DFT results

| Crystal | Case | Functional | Remark | Activation energy Ea (reference: reactants adsorbed separately) [eV] |
|---|---|---|---|---|
| reaction RhCl(CO)2* + Al* → Rh(CO)2* + AlCl* on the Rh(100) surface | - | r2SCAN+rVV10//rev-vdW-DF2 | the same calculation in rev-vdW-DF2 missed its lab check | 0.20 |
| reaction CH2C(O)CHC(CH2)O* + O* → CH2C(O)CHC(CH)O* + OH* on the Ir(100) surface | - | rev-vdW-DF2 | this method missed its lab check | 1.12 |
| Al(C2H5)3Cl* + Cu* → Al(C2H5)2Cl* + Cu(C2H5)* on η2-CuAl(001) (axes b < c < a) with mixed Al/Cu termination | - | r2SCAN+rVV10//rev-vdW-DF2 | the same calculation in rev-vdW-DF2 missed its lab check; the saddle is only one stage's, and another may be higher; DFT didn't follow the whole path | 0.59 |
| elementary step MoO2Br2* + H* ⟶ MoO2Br* + HBr* on H-precovered Mo(321) at 10.8 H per nm² | slab area 1.11 × 10⁻¹⁴ cm² per cell | rev-vdW-DF2 | this method missed its lab check on clean surfaces' barriers; it may split as it lands; a ligand has nearly left the adsorbed molecule; the layer rearranges into a higher form than its reference, and a lower one may exist; close to its periodic image, so may depend on the cell's size; the path's real top is probably higher; only an estimate, as no saddle converged | 2.03 |